| Crystal | Symmetry | Method | Remark | Formation energy referenced to the Fm-3m phases of TiN and CrN [meV atom⁻¹] |
|---|---|---|---|---|
| cubic Cr3TiN4 | Pm-3m, no. 221 | DFT (r2SCAN) | not the ground state; doubtful: the cell and its end members may not have kept one structure | -39.86 |
| tetragonal CrTiN2 | P4/mmm, no. 123 | AM05 | doubtful: it includes the strain energy of another functional's geometry | -45.93 |